Calculated properties

Within r²SCAN, interstitial H at the threading screw (c-type) dislocation in zinc monoxide (P6_3mc) (b = [0001], u = [0001], lowest-energy core of those found, linear defect density 1/(10.4 Å)) is found to have a distance from H to its nearest atom (at the core, charge +1) of 1.03 Å, a Löwdin charge of H (at the core, charge +1) of 0.34 e, a distance of its best site from the core's centre (charge +1) of 0.2 Å and an excess Voronoi volume of its best site in the clean core (charge +1) of 1.8 %.
Within r²SCAN, interstitial H at the In core of the Lomer edge dislocation in indium monophosphide (F-43m) (Burgers vector 1/2⟨110⟩, line along ⟨110⟩, glide plane (001), core structure: 5/7 ring, one defect per 16.7 Å of line) (remark: the crystal between the cell's cores is strongly sheared) is found to have a distance from H to its nearest atom (in the bulk, charge +1) of 1.42 Å and a Löwdin charge of H (in the bulk, charge +1) of -0.02 e.